Computed values

At the HSE06 on r²SCAN geometries level, an O atom (bonded to 3 In; to 3 In and 1 Zn without the defect; 3.07 Å from the defect) at an O vacancy holding two H (charge 0; as two H on metals; the missing O was bonded to 2 In and 2 Zn; nearest metals Zn at 2.1 Å, In at 2.3 Å, In at 2.5 Å, In at 3.0 Å and Zn at 3.3 Å) in amorphous In-Zn oxide (In:Zn = 2:1) (remark: such values missed their lab check; a learned potential made the glass; includes a lasting rearrangement of the glass) shows a nuclear quadrupole coupling constant C_Q of ¹⁷O of 5.53 MHz.
According to r²SCAN+rVV10, Ti-doped tetragonal Hf0.75Zr0.25O2 (P42/nmc) with 3.12% of the cation sites substituted (fully relaxed, single Hf23Zr8TiO64 SQS) (remark: not checked against measurements) has a short lattice constant of the pseudocubic cell of 5.051 Å, a middle pseudocubic lattice parameter of 5.051 Å and a largest pseudocubic lattice parameter of 5.183 Å.
According to CCSD(T)//ωB97X-D3(BJ), the gas-phase dissociative electron attachment e⁻ + Mo(allyl)2 → Mo(allyl) + allyl⁻ (remark: not checked against measurements; a ground state's spin is unsure) has a thermodynamic threshold (T = 0 K) of 2.81 eV.
According to r²SCAN+rVV10 with HSE06 band edges, Ir on Al's site in Al4Sb3As (space group P-43m) (an ordered alloy) (remark: a lower state may be missing; such peaks were too low in GaN) has an emission peak energy for radiative electron capture in charge state +1 of 0.77 eV.
At the r²SCAN+rVV10 level, the perovskite modification of SrZrO3 ((111) film at 0% biaxial strain, space group Pnma, pseudocubic axes a ≤ b ≤ c) (remark: this method missed its lab check; r2SCAN+rVV10 missed a lab check of how strain shifts anatase's soft mode) shows a fraction of the b-axis ionic permittivity due to the soft mode of 0.22 and a c-axis soft-mode contribution normalized to the c-axis ionic dielectric constant of 0.22.
According to r2SCAN, the F_i–Si_C pair in 4H-SiC (at the h site of C, total magnetic moment 1 μ_B for q = 0 and 0 μ_B for q = -1) (remark: one charge is never the lowest (negative U); such barriers missed their lab check, and real ones can be far lower) has a classical electron trapping barrier from configuration-coordinate potential energy curves, defect charge 0 before capture of 0.74 eV, an Eb (Marcus), electron capture, q = 0 of 0.62 eV and a ΔEb for h⁺ capture (Marcus), initial charge state -1 of 0.05 eV.
According to LAK on r²SCAN geometries, an O atom (bonded to 4 Zn at 2.01 to 2.06 Å) in amorphous Ga-Zn-O with Ga:Zn = 1:5 (defect-free quenched configuration #4) (remark: such values missed their lab check; a learned potential made the glass) has a nuclear quadrupole coupling constant C_Q of ¹⁷O of -1.86 MHz.
At the LAK on r²SCAN geometries level, an O atom (bonded to 2 Ga and 1 Zn at 1.85 to 1.86 Å) in amorphous InGaZnO_x (In/Ga/Zn molar ratio 4/1/1) (defect-free quenched configuration #7) (remark: such values missed their lab check; a learned potential made the glass) shows a nuclear quadrupole coupling constant C_Q of ¹⁷O of 4.51 MHz.
According to PBEsol, random substitution of cobalt by platinum in CoSi2 (space group Fm-3m, #225) (c = 2.9/100 per lattice site, or 9% relative to Co sites only) has a d_min(Pt–Pt) of 3.79 Å, a d_min(Pt–Co) of 3.74 Å, a d_min(Pt–Si) of 2.43 Å, a d_min(Co–Co) of 3.71 Å, a d_min(Co–Si) of 2.25 Å and a d_min(Si–Si) of 2.48 Å.
According to r2SCAN, substitutional Zn on the Si site at the Si-terminated CoSi2(111)/β-Si3N4(0001) coincidence interface (solute coverage 1 atom per 0.49 nm², 4:1 coincidence cell, 0° rotation, Si3N4 strained -1.2% and -1.2%) (remark: not checked against measurements; an idealized interface, with no sites tried inside the Si3N4; depends on the coverage, as the cell is narrow) has a solute segregation energy to the energetically preferred site from a substitutional site in bulk CoSi2 (negative if bound) of -0.34 eV.
According to r²SCAN+rVV10//rev-vdW-DF2, the reaction HCl* → Cl* + H* on Ru/Si-terminated CsCl-type RuSi(110) precovered with 8.2 Cl per nm² (0.97 nm² of surface per periodic cell) (remark: the same calculation in rev-vdW-DF2 missed its lab check on clean surfaces' barriers; the surface itself rearranges; the layer has a lower arrangement that the search missed; the layer rearranges into a higher form than its reference, and a lower one may exist; the search may have missed a lower arrangement of the layer) has an activation energy from the adsorbed reactant of 0.67 eV.
At the level of a mean-field microkinetic model on RPBE//rev-vdW-DF2 (worse than guessing on published processes), thermal ALD of Ru on Ru(10-11) from Ru(dmpd)2, then N2H4 (doses: 10 Pa for 2 s then 100 Pa for 10 s, with 5 s purges, dmpd: 2,4-dimethylpentadienyl) (remark: this model missed its lab check; the model has no sink for the precursor's carbon, so any that stays limits growth; no growth of Ru; that may be false, as this functional puts deposition too far uphill) shows a net GPC (Ru, 100 °C) of 0.00 atoms/nm², a net GPC (Ru, 200 °C) of 0.00 atoms/nm², a net GPC (Ru, 300 °C) of 0.00 atoms/nm² and a net GPC (Ru, 400 °C) of 0.00 atoms/nm².